WZrS4 (P-6m2) | LDA | bulk modulus 61 GPa
HfZrN2 (P-3m1) | SevenNet-0 (machine-learned potential) | bulk modulus 260 GPa
TaMo2N3 (P63/mmc) | PET-MAD-S 1.6 (machine-learned potential) | bulk modulus 293 GPa
Ga8PAs6Sb (Pmm2) | PET-OMAD-S (machine-learned potential) | bulk modulus 63 GPa
Zn3STe2 (P3m1) | PBE | bulk modulus 49 GPa
HfSi5C6 (P3m1) | GFN1-xTB (tight binding) | bulk modulus 176 GPa
HfZrSnS6 (P3m1) | PET-OMAD-S+D3(BJ) (machine-learned potential) | bulk modulus 47 GPa
AgSbI4 (P3m1) | LDA | bulk modulus 35 GPa